{"compound": "iridium monosilicide (IrSi)", "space_group": "Pnma", "system": "Clᵢ migration", "method": "PBEsol on rescaled r2SCAN geometries", "remark": "not checked against measurements; the small cell strains the interstitial, raising its energy; the small cell strains the saddle, raising its energy", "migration energy E_m along [010] excluding zero-point energy [eV]": 0.91, "diffusion barrier along [010] with r2SCAN zero-point correction [eV]": 0.89}